Formula  Symmetry  Method  Bulk resistivity × MFP, basal plane [10⁻¹⁶ Ω m²]  Bulk resistivity × MFP, c direction [10⁻¹⁶ Ω m²]
SnNbTa  I4mm, tetragonal  r²SCAN  19.28  15.72